Simulation summary

When the etch step CF4(g) → CF3 (on 1 O) + F (on 1 Ga and 1 Zn) (CF4 breaking its C-F bond) on amorphous-phase InGaZnO4 with a clean, unfunctionalized surface (1.16 nm² slab model) is calculated with r2SCAN+rVV10 (remark: one patch of a glass that a learned potential made), the F-C distance at the transition state (a bond that the reaction breaks) is 1.99 Å and the lower bound on the transition state's imaginary frequency is 306 cm-1.